Compound, Space group, System, Functional, Remark, Result
periclase (magnesium monoxide), -, "gallium-fluorine pair (Ga_Mg–F_O), in its lowest form at each charge", DFT (r2SCAN), the pair may not be bound; not checked against measurements, "minimum principal component of the elastic dipole tensor, charge state +2, Fermi level at the valence band maximum (positive for expansion) 3.3 eV; elastic dipole tensor, middle principal component, q = +2, EF at VBM, positive if the defect expands the lattice 3.3 eV; elastic dipole tensor, max. principal value (q = +2, EF at VBM, > 0 for expansion) 5.8 eV"
YAG (yttrium aluminium garnet), #230, "cobalt dopant on an yttrium site (Co_Y), in the growth that favours it most, with chemical potentials relative to the elements of -1.77 eV for Co and -8.43 eV for Y", r2SCAN with HSE06 band edges, an unsure finite-size correction; not checked against measurements, energy of formation for net charge -3 with the electron chemical potential at the VBM 17.04 eV